Simulation summary

At the r2SCAN level, gold rhodium chloride (Au3RhCl6) in R-3 shows a magnetization M of 0.00 μ_B/atom.